HSE06 run on Ti4GeN3 (#194) finished: ΔHf = -1.56 eV per atom